Calculated properties

B1 gallium(III) nitride, substitutional chromium on the gallium site, sublattice concentration 1/27 by r2SCAN+rVV10 -> net magnetic moment of the simulation cell (spin only) 3 μ_B, maximum local spin moment 2.642 μ_B
monoclinic Cs2RbInI4 (No. 10), substitutional sulfur on the iodine site (next to 3 Cs, 1 In and 2 Rb), sublattice concentration 1/16 by r²SCAN -> net magnetic moment of the simulation cell (spin only) 1 μ_B, maximum local spin moment 0.203 μ_B
Bi6O3GeS5 (Cmme), middle pair by r2SCAN+rVV10 (remark: doubtful) -> net magnetic moment of the simulation cell (spin only) 2 μ_B, maximum local spin moment 0.351 μ_B
trigonal TiMo2Se2Te4 (No. 156), substitutional bismuth on the tellurium site (site 2 of 4), sublattice concentration 1/16 by rVV10 (remark: doubtful: the moment doesn't fit the electron count, so bands are partly filled on this k-mesh) -> net magnetic moment of the simulation cell (spin only) 0.875 μ_B, maximum local spin moment 0.103 μ_B